DFT results

- monoclinic Al₄Li₃NaO₈ (#5): DFT (PBEsol) electron effective mass m* 0.46 m_e
- Cu3AlIn2O6 (C2/m): DFT (PBE) electron effective mass m* 0.54 m_e
- orthorhombic ZnMgCd₂S₂Se₂ (#42): DFT (PBEsol) electron effective mass m* 0.12 m_e
- orthorhombic SnTiMgO₅ (#36): r2SCAN meta-GGA electron effective mass m* 1.45 m_e
- cubic Ca₃NP (#221): DFT-LDA electron effective mass m* 0.26 m_e
- rhombohedral TlLuAsCl (#160): PBEsol+D3(BJ) electron effective mass m* 0.69 m_e
- orthorhombic Si₂P₂S (#36): GLLB-SC electron effective mass m* 0.36 m_e
- orthorhombic AlY₂LaO₆ (#36): DFT (PBEsol) electron effective mass m* 0.48 m_e
- orthorhombic germanium monosulfide (#62), freestanding sheet, layer count 1: rev-vdW-DF2 electron effective mass m* 0.91 m_e
- orthorhombic TaBi₂SbO₈ (#71): r2SCAN meta-GGA electron effective mass m* 0.39 m_e
- monoclinic MoWO₆ (#6): r2SCAN meta-GGA (remark: doubtful) electron effective mass m* 0.71 m_e
- PbSrSn2O6 (P4/mmm): mBJ electron effective mass m* 0.29 m_e